* Ho2Be2SiO7 (P-421m): DFT-HSE06 (remark: 4f levels left out) calculated VBM–CBM gap 6.90 eV